Relaxed structures from a DFT study of Ru on Si's site at the perfect 60° dislocation in Si (Fd-3m)

They can include metastable forms and reference structures, such as a clean host or a free molecule. Learned potentials proposed many of the starting structures, and made any amorphous part.

The defect in the dipole's cell (RuSi575, charge -2), relaxed in r2SCAN with forces of up to 0.21 eV/Å left:
576
Lattice="18.2425 -18.9558 -1.0481 21.6862 18.9558 0.6063 0 0 15.3992" pbc="T T T"
Si 23.968 -0.364 -0.238
Si 17.632 -2.758 -0.063
Si 19.828 -16.196 0.011
Si 22.111 -15.393 0.023
Si 20.062 -6.709 0.05
Si 22.274 -5.903 0.047
Si 15.482 -3.598 0.007
Si 22.133 -3.534 -0.038
Si 24.345 -2.712 -0.028
Si 15.476 -15.432 0.066
Si 15.636 -13.081 0.133
Si 22.279 -13.024 0.072
Si 24.551 -12.254 0.112
Si 17.843 -12.246 0.088
Si 17.894 -9.886 0.105
Si 24.602 -9.857 0.108
Si 20.106 -9.074 0.081
Si 13.5 -6.841 0.144
Si 26.855 -6.62 0.124
Si 15.641 -5.952 0.087
Si 29.084 -3.261 0.109
Si 11.299 -3.188 0.141
Si 13.535 -9.16 0.174
Si 26.856 -9.047 0.169
Si 29.103 -5.719 0.2
Si 11.335 -9.899 0.338
Si 10.894 -0.938 0.329
Si 31.545 -2.627 0.384
Si 9.127 -6.157 0.475
Si 38.805 -0.421 0.517
Si 6.914 -6.806 0.594
Si 9.144 -3.868 0.583
Si 32.325 -0.347 0.551
Si 34.567 0.385 0.564
Si 34.94 2.733 0.727
Si 4.991 -2.748 0.754
Si 30.784 3.808 0.913
Si 33.015 6.749 0.88
Si 5.437 -0.411 0.968
Si 7.711 0.312 1.037
Si 1.152 0.416 0.975
Si 30.799 6.098 0.995
Si 8.399 2.624 1.133
Si 28.599 9.839 1.124
Si 28.651 3.031 1.245
Si 10.839 3.297 1.341
Si 10.839 5.753 1.296
Si 26.463 6.741 1.268
Si 13.083 9.073 1.317
Si 26.411 9.075 1.271
Si 24.304 13.063 1.343
Si 24.458 3.574 1.432
Si 17.674 5.915 1.426
Si 24.298 5.923 1.371
Si 13.091 6.646 1.358
Si 19.886 6.711 1.419
Si 19.835 9.074 1.395
Si 15.341 9.87 1.375
Si 22.047 9.88 1.366
Si 22.095 12.239 1.392
Si 15.388 12.264 1.379
Si 17.663 13.025 1.416
Si 24.458 15.416 1.416
Si 29.129 0.769 1.466
Si 15.62 2.729 1.49
Si 22.311 2.746 1.518
Si 17.829 3.549 1.503
Si 17.835 15.393 1.47
Si 20.118 16.194 1.477
Si 13.976 -0.457 1.674
Si 20.583 -0.402 1.698
Si 27.125 -0.314 1.742
Si 16.114 0.39 1.658
Si 22.777 0.41 1.673
Si 18.76 -15.396 1.948
Si 18.768 -3.558 1.878
Si 25.554 -3.489 1.94
Si 14.378 -2.809 1.926
Si 20.955 -2.751 1.862
Si 16.523 -16.233 1.972
Si 18.932 -13.035 2.003
Si 21.17 -12.231 1.998
Si 21.223 -9.863 2.007
Si 16.799 -9.094 2.037
Si 23.46 -9.069 2.024
Si 16.745 -6.74 2.012
Si 23.426 -6.689 1.986
Si 18.93 -5.92 1.967
Si 25.66 -5.871 2.027
Si 12.367 -3.912 2.046
Si 27.796 -2.602 2.007
Si 14.581 -12.262 2.069
Si 14.615 -9.925 2.096
Si 27.975 -9.906 2.112
Si 30.228 -6.603 2.143
Si 12.435 -6.195 2.122
Si 10.234 -9.175 2.301
Si 32.522 -5.878 2.259
Si 32.653 -3.495 2.303
Si 10.229 -6.873 2.363
Si 34.999 -2.763 2.363
Si 31.284 0.684 2.396
Si 5.867 -5.976 2.542
Si 8.126 -2.958 2.543
Si 35.554 -0.439 2.478
Si 37.805 0.382 2.476
Si 5.939 -3.646 2.644
Si 33.974 3.614 2.682
Si 10.846 -0.904 2.774
Si 31.774 2.942 2.786
Si 34.062 5.943 2.778
Si 2.193 -0.397 2.901
Si 4.48 0.408 2.937
Si 8.568 -0.673 2.956
Si 4.954 2.747 2.996
Si 29.712 6.811 2.966
Si 29.695 9.114 3.028
Si 7.298 3.472 3.061
Si 7.42 5.866 3.094
Si 27.553 5.999 3.197
Si 9.707 6.611 3.198
Si 11.963 9.919 3.226
Si 25.321 9.903 3.191
Si 25.35 12.237 3.243
Si 12.145 2.628 3.319
Si 27.652 3.665 3.28
Si 14.28 5.884 3.303
Si 21.008 5.916 3.345
Si 16.515 6.696 3.337
Si 23.193 6.727 3.291
Si 16.478 9.076 3.307
Si 23.137 9.08 3.279
Si 18.717 9.864 3.319
Si 18.77 12.231 3.336
Si 21.01 13.036 3.326
Si 18.991 2.75 3.448
Si 25.545 2.784 3.381
Si 14.39 3.499 3.377
Si 21.174 3.556 3.422
Si 21.189 15.394 3.39
Si 23.433 16.221 3.369
Si 12.686 0.307 3.499
Si 17.236 -0.418 3.618
Si 19.407 0.404 3.597
Si 23.901 -0.389 3.672
Si 26.06 0.473 3.673
Si 22.115 -3.547 3.814
Si 17.641 -2.763 3.793
Si 24.33 -2.733 3.834
Si 19.825 -16.195 3.865
Si 15.477 -15.431 3.912
Si 22.106 -15.389 3.874
Si 22.274 -13.022 3.922
Si 17.844 -12.249 3.939
Si 20.104 -9.079 3.931
Si 20.055 -6.714 3.898
Si 15.644 -5.955 3.942
Si 22.267 -5.915 3.899
Si 15.494 -3.599 3.851
Si 11.223 -3.004 3.856
Si 15.635 -13.077 3.976
Si 24.547 -12.256 3.961
Si 17.892 -9.888 3.956
Si 24.595 -9.863 3.959
Si 26.851 -9.062 4.02
Si 13.516 -6.875 4.049
Si 26.842 -6.637 3.977
Si 29.095 -5.749 4.046
Si 29.081 -3.3 3.994
Si 13.544 -9.186 4.054
Si 11.338 -9.911 4.195
Si 31.521 -2.649 4.216
Si 9.137 -6.104 4.316
Si 32.144 -0.33 4.302
Si 6.923 -6.765 4.439
Si 9.137 -3.803 4.409
Si 38.829 -0.432 4.387
Si 34.46 0.4 4.368
Si 5.018 -2.753 4.619
Si 34.939 2.734 4.575
Si 33.014 6.736 4.738
Si 1.149 0.418 4.828
Si 30.802 3.779 4.779
Si 5.538 -0.425 4.858
Si 30.799 6.077 4.858
Si 7.882 0.289 4.974
Si 8.432 2.629 4.994
Si 28.599 9.881 4.975
Si 26.43 6.831 5.088
Si 26.396 9.146 5.102
Si 10.855 3.304 5.199
Si 10.845 5.756 5.151
Si 24.29 5.943 5.214
Si 13.095 6.645 5.211
Si 13.086 9.071 5.171
Si 19.833 9.076 5.242
Si 15.344 9.862 5.229
Si 22.044 9.889 5.207
Si 22.096 12.246 5.238
Si 15.394 12.253 5.235
Si 24.312 13.055 5.194
Si 15.602 2.729 5.333
Si 28.71 2.957 5.264
Si 17.815 3.544 5.348
Si 24.443 3.589 5.291
Si 17.667 5.912 5.273
Si 19.88 6.711 5.264
Si 17.668 13.015 5.269
Si 17.842 15.38 5.326
Si 24.476 15.412 5.274
Si 20.123 16.186 5.331
Si 22.294 2.757 5.362
Si 13.844 -0.502 5.492
Si 16.01 0.38 5.485
Si 22.702 0.414 5.539
Si 20.542 -0.408 5.551
Si 18.766 -3.566 5.734
Si 20.948 -2.755 5.719
Si 27.23 -0.31 5.677
Si 16.512 -16.233 5.825
Si 18.754 -15.401 5.803
Si 23.42 -6.694 5.841
Si 18.933 -5.926 5.821
Si 12.296 -3.742 5.81
Si 25.54 -3.493 5.802
Si 14.381 -2.811 5.764
Si 18.927 -13.04 5.857
Si 14.592 -12.279 5.926
Si 21.167 -12.235 5.852
Si 21.219 -9.866 5.86
Si 16.801 -9.095 5.889
Si 23.457 -9.075 5.877
Si 16.749 -6.74 5.864
Si 12.389 -6.068 5.938
Si 25.654 -5.877 5.883
Si 27.788 -2.624 5.872
Si 14.63 -9.953 5.957
Si 27.974 -9.904 5.967
Si 30.227 -6.599 6.002
Si 10.239 -9.152 6.143
Si 32.521 -5.873 6.105
Si 32.645 -3.487 6.148
Si 10.222 -6.848 6.204
Si 34.992 -2.76 6.205
Si 35.492 -0.426 6.289
Si 37.771 0.384 6.308
Si 31.376 0.649 6.268
Si 5.884 -5.966 6.404
Si 8.188 -2.954 6.42
Si 29.09 0.877 6.396
Si 5.984 -3.633 6.512
Si 33.997 3.617 6.542
Si 31.808 2.936 6.649
Si 34.071 5.944 6.634
Si 2.181 -0.399 6.737
Si 4.446 0.417 6.75
Si 4.954 2.751 6.838
Si 29.704 6.84 6.808
Si 8.771 -0.728 6.915
Si 7.3 3.486 6.902
Si 7.42 5.875 6.941
Si 29.699 9.14 6.87
Si 27.497 6.161 7.023
Si 9.708 6.616 7.049
Si 27.569 3.878 7.071
Si 23.18 6.756 7.129
Si 23.132 9.101 7.122
Si 11.963 9.92 7.079
Si 25.325 9.907 7.059
Si 25.362 12.243 7.102
Si 12.149 2.596 7.18
Si 25.542 2.806 7.221
Si 14.389 3.489 7.234
Si 14.279 5.876 7.158
Si 21.002 5.923 7.192
Si 16.515 6.69 7.191
Si 16.478 9.07 7.161
Si 18.718 9.858 7.172
Si 18.771 12.225 7.191
Si 21.01 13.027 7.179
Si 21.186 15.386 7.243
Si 23.425 16.218 7.213
Si 18.977 2.753 7.292
Si 21.157 3.564 7.268
Si 17.207 -0.417 7.437
Si 12.754 0.28 7.424
Si 19.377 0.405 7.438
Si 23.815 -0.385 7.508
Si 25.955 0.461 7.515
Si 17.63 -2.758 7.64
Si 19.829 -16.2 7.716
Si 22.112 -15.397 7.726
Si 15.481 -3.598 7.708
Si 22.113 -3.545 7.669
Si 24.321 -2.72 7.695
Si 15.474 -15.436 7.776
Si 15.632 -13.085 7.84
Si 22.277 -13.027 7.774
Si 17.839 -12.25 7.793
Si 24.55 -12.259 7.815
Si 17.89 -9.89 7.81
Si 24.597 -9.863 7.813
Si 20.102 -9.079 7.785
Si 13.501 -6.838 7.845
Si 20.053 -6.715 7.754
Si 26.844 -6.627 7.834
Si 15.642 -5.952 7.789
Si 22.265 -5.912 7.754
Si 11.301 -3.184 7.843
Si 13.538 -9.157 7.876
Si 26.852 -9.056 7.874
Si 29.094 -5.731 7.903
Si 29.081 -3.273 7.87
Si 11.338 -9.891 8.04
Si 10.896 -0.935 8.03
Si 31.534 -2.636 8.068
Si 9.128 -6.149 8.181
Si 38.809 -0.426 8.231
Si 32.222 -0.333 8.188
Si 34.5 0.391 8.241
Si 6.915 -6.796 8.301
Si 9.145 -3.862 8.286
Si 34.937 2.727 8.441
Si 4.993 -2.75 8.456
Si 30.782 3.831 8.604
Si 33.017 6.759 8.581
Si 5.441 -0.412 8.671
Si 7.714 0.311 8.739
Si 1.156 0.411 8.682
Si 30.801 6.117 8.697
Si 29.018 0.918 8.85
Si 8.401 2.624 8.835
Si 28.596 9.852 8.837
Si 28.612 3.173 8.991
Si 10.841 3.297 9.042
Si 10.84 5.753 8.998
Si 24.264 5.977 9.048
Si 26.42 6.822 8.992
Si 13.083 9.076 9.024
Si 26.391 9.135 8.982
Si 24.307 13.057 9.045
Si 24.403 3.643 9.097
Si 17.673 5.915 9.126
Si 13.092 6.646 9.062
Si 19.885 6.713 9.119
Si 19.835 9.075 9.095
Si 15.343 9.867 9.079
Si 22.046 9.881 9.066
Si 22.096 12.238 9.092
Si 15.389 12.261 9.087
Si 17.665 13.021 9.119
Si 24.461 15.411 9.118
Si 15.618 2.728 9.19
Si 22.276 2.763 9.202
Si 17.825 3.549 9.205
Si 17.835 15.389 9.177
Si 20.121 16.189 9.181
Si 13.975 -0.457 9.375
Si 20.52 -0.402 9.405
Si 16.112 0.39 9.361
Si 22.685 0.426 9.409
Si 27.137 -0.235 9.514
Si 18.766 -3.561 9.583
Si 14.377 -2.81 9.628
Si 20.95 -2.745 9.574
Si 16.521 -16.236 9.677
Si 18.759 -15.397 9.65
Si 18.933 -13.035 9.705
Si 21.171 -12.228 9.7
Si 21.226 -9.859 9.709
Si 16.791 -9.1 9.74
Si 23.463 -9.061 9.727
Si 16.74 -6.746 9.715
Si 23.431 -6.678 9.692
Si 18.925 -5.923 9.672
Si 25.662 -5.849 9.736
Si 12.366 -3.913 9.747
Si 25.554 -3.459 9.662
Si 27.786 -2.547 9.735
Si 14.563 -12.272 9.772
Si 14.606 -9.935 9.798
Si 27.975 -9.902 9.819
Si 12.434 -6.196 9.823
Si 30.22 -6.582 9.862
Si 10.231 -9.175 10.003
Si 32.517 -5.864 9.959
Si 32.637 -3.477 10.008
Si 31.139 0.698 9.994
Si 10.23 -6.874 10.067
Si 34.986 -2.757 10.059
Si 5.866 -5.972 10.249
Si 8.126 -2.955 10.247
Si 35.498 -0.427 10.165
Si 37.77 0.383 10.169
Si 5.94 -3.643 10.348
Si 33.927 3.597 10.38
Si 10.849 -0.902 10.476
Si 31.717 2.914 10.481
Si 34.041 5.924 10.478
Si 2.199 -0.401 10.605
Si 4.484 0.408 10.64
Si 8.571 -0.672 10.658
Si 4.957 2.747 10.698
Si 29.704 6.804 10.675
Si 29.698 9.108 10.735
Si 7.301 3.473 10.762
Si 7.422 5.867 10.797
Si 27.524 6.06 10.897
Si 9.709 6.614 10.9
Si 11.959 9.931 10.931
Si 25.314 9.916 10.919
Si 12.147 2.627 11.022
Si 25.482 2.87 11.003
Si 27.593 3.752 10.999
Si 14.283 5.883 11.006
Si 21.002 5.92 11.049
Si 16.519 6.695 11.041
Si 23.185 6.736 11
Si 16.48 9.075 11.012
Si 23.132 9.085 10.984
Si 18.72 9.861 11.023
Si 18.773 12.228 11.04
Si 25.348 12.246 10.957
Si 21.014 13.029 11.03
Si 14.393 3.498 11.081
Si 21.17 3.563 11.129
Si 21.192 15.389 11.094
Si 23.436 16.217 11.072
Si 12.688 0.306 11.203
Si 18.988 2.751 11.15
Si 17.224 -0.423 11.328
Si 23.914 -0.327 11.339
Si 19.389 0.404 11.317
Si 26.029 0.628 11.44
Si 22.148 -3.515 11.52
Si 17.635 -2.769 11.497
Si 19.827 -16.194 11.563
Si 15.46 -15.432 11.608
Si 22.108 -15.386 11.573
Si 22.278 -13.019 11.622
Si 17.842 -12.247 11.638
Si 20.108 -9.07 11.632
Si 20.067 -6.702 11.6
Si 15.63 -5.973 11.644
Si 22.28 -5.888 11.603
Si 15.487 -3.612 11.553
Si 11.223 -3.004 11.557
Si 24.363 -2.668 11.56
Si 15.631 -13.078 11.674
Si 24.549 -12.249 11.661
Si 17.896 -9.885 11.656
Si 24.601 -9.853 11.661
Si 26.853 -9.043 11.723
Si 13.499 -6.903 11.749
Si 26.848 -6.614 11.687
Si 29.06 -3.221 11.748
Si 13.51 -9.223 11.754
Si 29.085 -5.696 11.759
Si 11.299 -9.977 11.891
Si 31.494 -2.62 11.913
Si 9.136 -6.105 12.018
Si 32.034 -0.284 11.967
Si 6.924 -6.77 12.143
Si 9.137 -3.804 12.111
Si 38.814 -0.43 12.075
Si 34.388 0.411 12.052
Si 5.017 -2.75 12.321
Si 34.916 2.734 12.269
Si 32.938 6.65 12.434
Si 1.139 0.42 12.521
Si 30.571 3.56 12.465
Si 30.717 5.909 12.546
Si 5.54 -0.424 12.56
Si 7.883 0.29 12.675
Si 8.434 2.629 12.695
Si 28.6 9.875 12.68
Si 28.464 2.512 12.814
Si 26.434 6.823 12.822
Si 26.4 9.138 12.823
Si 10.856 3.305 12.9
Si 10.847 5.758 12.852
Si 24.289 5.946 12.92
Si 13.096 6.648 12.911
Si 13.085 9.076 12.87
Si 19.835 9.073 12.948
Si 15.342 9.87 12.928
Si 22.048 9.879 12.92
Si 22.097 12.239 12.946
Si 15.389 12.263 12.936
Si 24.311 13.056 12.906
Si 15.608 2.727 13.038
Si 24.453 3.603 12.99
Si 17.671 5.91 12.979
Si 19.885 6.708 12.974
Si 17.665 13.02 12.967
Si 17.835 15.385 13.022
Si 24.475 15.412 12.981
Si 20.118 16.187 13.028
Si 22.307 2.761 13.062
Si 17.824 3.542 13.056
Si 13.844 -0.505 13.197
Ru 27.595 0.083 13.176
Si 16.01 0.377 13.195
Si 22.735 0.419 13.239
Si 20.567 -0.398 13.255
Si 18.774 -3.561 13.433
Si 20.958 -2.745 13.418
Si 16.509 -16.231 13.515
Si 18.752 -15.397 13.497
Si 21.17 -12.226 13.549
Si 23.45 -6.66 13.539
Si 18.935 -5.921 13.519
Si 12.293 -3.751 13.509
Si 25.644 -3.387 13.505
Si 14.377 -2.816 13.464
Si 18.931 -13.036 13.553
Si 14.587 -12.277 13.621
Si 21.23 -9.854 13.558
Si 16.8 -9.094 13.586
Si 23.468 -9.05 13.575
Si 16.751 -6.739 13.563
Si 12.383 -6.079 13.637
Si 25.684 -5.805 13.585
Si 27.837 -2.274 13.592
Si 14.627 -9.953 13.654
Si 27.976 -9.899 13.663
Si 30.223 -6.587 13.696
Si 10.229 -9.176 13.838
Si 32.515 -5.854 13.801
Si 32.637 -3.462 13.842
Si 10.218 -6.868 13.9
Si 34.986 -2.753 13.9
Si 35.471 -0.419 13.964
Si 37.756 0.388 13.992
Si 5.883 -5.966 14.103
Si 8.186 -2.954 14.119
Si 31.496 0.671 14.052
Si 5.983 -3.634 14.212
Si 33.974 3.625 14.232
Si 31.771 2.965 14.333
Si 34.066 5.944 14.326
Si 2.175 -0.395 14.431
Si 4.441 0.42 14.447
Si 4.955 2.752 14.537
Si 29.7 6.79 14.491
Si 8.77 -0.729 14.616
Si 29.29 0.385 14.566
Si 7.299 3.488 14.601
Si 7.421 5.877 14.639
Si 29.696 9.099 14.562
Si 27.611 3.694 14.681
Si 27.533 6.009 14.699
Si 9.708 6.62 14.746
Si 23.141 9.083 14.836
Si 11.962 9.929 14.774
Si 25.33 9.897 14.773
Si 25.364 12.236 14.811
Si 26.169 0.422 14.945
Si 12.149 2.595 14.88
Si 25.537 2.753 14.916
Si 14.389 3.488 14.933
Si 14.279 5.875 14.857
Si 21.012 5.916 14.901
Si 16.514 6.691 14.89
Si 23.197 6.732 14.852
Si 16.477 9.071 14.859
Si 18.716 9.859 14.872
Si 18.768 12.227 14.889
Si 21.007 13.028 14.879
Si 21.181 15.387 14.94
Si 23.419 16.223 14.913
Si 18.997 2.751 15
Si 21.182 3.556 14.977
Si 17.224 -0.415 15.143
Si 12.751 0.278 15.125
Si 19.401 0.404 15.144
